Computed values

Crystal, Space group, System, Functional, Remark, Formation enthalpy [eV/atom]
NbMoNi2Co4, "Cmmm, no. 65", -, SevenNet-0 (machine-learned potential), -, -0.12
Al5Ga3P6Sb2, "Cm, no. 8", -, r2SCAN, -, -0.48
Ta4InGa, "C2/m, no. 12", -, TM, doubtful: it includes the strain energy of another functional's geometry, -0.03
Hf3ZrSb2As2, "P-6m2, no. 187", -, r2SCAN, -, -0.98
Y8InSb3Te4, R-3m, -, r2SCAN, -, -1.42
RbLiCoSe2, "I-4m2, no. 119", -, HSE06, not the ground state; doubtful: it includes the strain energy of another functional's geometry, -1.15
SnWSSe3, "Pm, no. 6", -, LAK, doubtful: it includes the strain energy of another functional's geometry, -0.28
ScCoGeC, "Pmc2_1, no. 26", -, r2SCAN+rVV10, -, -0.04
Fe5Sn, "C2/m, no. 12", ferromagnetic order, r2SCAN, -, 0.03
GdPd2Ga3, P6/mmm, -, SevenNet-l3i5 (machine-learned potential), -, -0.76
Mn2Hg2S3Te, "Pmmm, no. 47", -, LDA, not the ground state; doubtful: it includes the strain energy of another functional's geometry, -0.16
Hf2C3, "Cmcm, no. 63", -, PBEsol, -, -0.14
ScTaN2O, "P4mm, no. 99", -, WC, -, -2.03
BaAgNiAl5, "C2/c, no. 15", -, r2SCAN, -, -0.34
Gd2CuPtAl8Ge4, C2/m, -, PBEsol, -, -0.53
Ir2Pt2Ni3Al7, P4/mmm, -, PBEsol, -, -0.82